crystal, symmetry, case, method, remark, result
TiNbZn2, P4/mmm, -, r2SCAN+SOC, -, N(E) within ~0.4 eV of E_F 0.642 states/eV per atom
Y5Ge3, P63/mcm, "silver on the germanium site (AgGe), site fraction 1/12", HSE, -, N(E) within ~0.4 eV of E_F 0.500 states/eV per atom
Sn3P4, R-3m, "neutral phosphorus-site vacancy (VP) (site 2 of 2), 28-site supercell", r²SCAN, -, N(E) within ~0.4 eV of E_F 0.270 states/eV per atom
Nb5V, C2/m, "tantalum on the niobium site (Ta_Nb) (site 3 of 3), site fraction 1/20", MS-PBEl, -, N(E) within ~0.4 eV of E_F 1.413 states/eV per atom
CaTi2Ga4, I4/mmm, "neutral titanium-site vacancy (VTi), 28-site supercell", r2SCAN+rVV10, -, N(E) within ~0.4 eV of E_F 0.717 states/eV per atom
SrLaY2Co, P2/m, "zirconium on the lanthanum site (ZrLa), site fraction 1/6", HSE, -, N(E) within ~0.4 eV of E_F 0.881 states/eV per atom
Pt2Ag3, P2/m, -, r²SCAN, -, N(E) within ~0.4 eV of E_F 0.438 states/eV per atom
Nb6WIr, Amm2, -, GGA-PBEsol, -, N(E) within ~0.4 eV of E_F 0.658 states/eV per atom; G_Hill 86.05 GPa; polycrystalline Young's modulus (Hill) 229.1 GPa; Voigt-Reuss-Hill Poisson ratio ν_VRH 0.331
Sn4As3S, Cmmm, "neutral sulfur-on-tin antisite defect (SSn) (next to 5 As and 1 S), 32-site supercell", AM05, -, N(E) within ~0.4 eV of E_F 0.404 states/eV per atom
Ta4W3, R-3m, "Hf substituting for Ta (next to 4 Ta and 4 W), 1 in 16", r²SCAN, -, N(E) within ~0.4 eV of E_F 0.829 states/eV per atom
ordered Ta0.5Nb0.5C, P4/mmm, -, r²SCAN, -, N(E) within ~0.4 eV of E_F 0.333 states/eV per atom; ΔE_mix vs. Fm-3m NbC and Fm-3m TaC 2.026 meV/atom
Mn5PtNi6, Pmmm, "neutral nickel-site vacancy (VNi) (next to 8 Mn and 4 Ni), 24-site supercell", GGA-PBEsol, -, N(E) within ~0.4 eV of E_F 1.049 states/eV per atom; spin polarization ratio near the Fermi energy 26.13 %; net spin magnetisation per cell 40.78 μB; maximum site-projected spin moment 3.425 μB
CdSe, Fm-3m, "Sn substituting for Se, 1 in 16", HSE, "doubtful: the average over energy may be far from the value at the Fermi level itself, and can even change the other way", N(E) within ~0.4 eV of E_F 0.244 states/eV per atom
TaNb2AlB8, P6/mmm, "Ti substituting for Ta, 1 in 4", HSE, -, N(E) within ~0.4 eV of E_F 0.212 states/eV per atom
Sb6SeS5, P1, -, rev-vdW-DF2, doubtful, N(E) within ~0.4 eV of E_F 0.153 states/eV per atom
Hf3Te, P1, "neutral Hf-on-Te antisite, 32-atom cell", HSE12s, -, N(E) within ~0.4 eV of E_F 0.548 states/eV per atom